- cubic boron arsenide in F-43m, cubic, Rh_B center: r²SCAN with HSE06 band edges highest stable charge 2 e, lowest stable charge -1 e
- low-cristobalite SiO2 (101) facet terminated by single silanols at 4.9/nm², Sn atom (in C8H21N2Sn; bonded to 2 N and C, and to O of the surface) of the adsorbed product of the step O-H* + Sn(tBu)(NMe2)3 → O-Sn(tBu)(NMe2)2* + HNMe2, θ = 0.61 nm⁻²: PBEsol ΔSCF on r²SCAN+rVV10 geometries (remark: not checked against measurements; the product may have lower forms) core-level Sn 3d5/2 binding-energy shift (relative to Sn bonded to 3 N and C in gaseous Sn(tBu)(NMe2)3) 1.20 eV
- regular As-As bond with added H and OH near the interface of Al2O3 on As-terminated In0.5Ga0.5As(001), at a depth of 1.2 Å in In0.5Ga0.5As, measured from interface 1 between its upper As-terminated (001) face and Al2O3: DFT-r2SCAN (remark: one site in one model; one charge is only metastable; a lower structure may be missing; includes a wider rearrangement of the stack; the same calculation in HSE06 missed its lab check) transition level above valence band of In0.5Ga0.5As (0/-1) 1.83 eV, transition level above valence band of In0.5Ga0.5As (0/-2) 0.99 eV
- rhombohedral BTO, Mg_i center, at the chemical-potential limit giving the lowest formation energy, Δμ(Mg) = -0.54 eV (elemental reference): r²SCAN with HSE06 band edges (remark: a lower state may be missing; not checked against measurements) formation energy with Fermi level at valence band top (charge +2) -3.43 eV, formation energy with Fermi level in mid gap 0.53 eV